## TaMnIrAl (110) surface (No. 216), 4.3 Å film
LDA results
remark: doubtful
N(E) within ~0.2 eV of E_F: 1.121 states/eV per atom

## Ti₅SiN₈ (No. 82), neutral Liᵢ, 28-atom cell
HSE06 results
computed width of the largest electronic gap close to E_F: 1.798 eV
computed energy of the lowest unoccupied state relative to the highest occupied state: 0.000 eV

## ordered PtSi₀.₇₅Ge₀.₂₅ (No. 6)
PBE results
remark: doubtful: it includes the strain energy of another functional's geometry
formation enthalpy: -0.59 eV per atom

## CoNiIn2 (P4/mmm)
PET-OMat-S (machine-learned potential) results
formation enthalpy: 0.02 eV per atom

## HfTaS₂Te₂ (No. 10)
rev-vdW-DF2 results
N(E) within ~0.2 eV of E_F: 0.476 states/eV per atom

## molybdenum phosphide (No. 187)
MS2 results
remark: doubtful: it includes the strain energy of another functional's geometry
formation enthalpy: -0.59 eV per atom

## GaAlS₃ (100) surface (No. 12), 15.1 Å film
PBEsol+D3 results
conduction band minimum below the vacuum level: 5.39 eV

## Sb₆SSe₄Te₄ (No. 8), neutral V_Se (3-fold site), 30-atom cell
rVV10 results
computed width of the largest electronic gap close to E_F: 0.263 eV
computed energy of the lowest unoccupied state relative to the highest occupied state: 0.263 eV

## Ga₆P₃AsSb₂ (No. 6), neutral Liᵢ, 24-atom cell
PBE+D3(BJ) results
computed energy of the lowest unoccupied state relative to the highest occupied state: 0.000 eV

## Ni₂Cu₃ (110) surface (No. 139), 3.5 Å film
PBEsol results
remark: doubtful: the reference from which the result counts may be unsound
surface formation energy: 2.15 J/m^2

## ordered Cd₀.₂Zn₀.₈S₀.₈Te₀.₂ (112̄0) surface (No. 160), 6.0 Å film
PET-OMAD-S+D3(BJ) (machine-learned potential) results
surface formation energy: 0.63 J/m^2

## Janus PtSSe (No. 156), two-dimensional structure, 2 layers
PBE+D3(BJ) results
computed electronic band gap: 0.32 eV

## AgNiCuAl (110) surface (No. 99), 6.2 Å film
PBE results
electron work function: 4.37 eV

## MnFePtNi (112̄0) surface (No. 160), 8.0 Å film
r2SCAN results
remark: not the ground state
electron work function: 4.30 eV

## 1T-TiSe2 (P-3m1), sheet, 5 layers
r²SCAN+D3(BJ)-ATM results
cleavage energy: 0.34 J/m^2

## In2SeS (P63mc), sheet, 2 layers
PBE+D3(BJ) results
average nearest-neighbor distance ⟨d_NN⟩: 2.598 Å
vertical height h between the lowest and highest atoms: 13.54 Å
average spacing between adjacent layers: 8.255 Å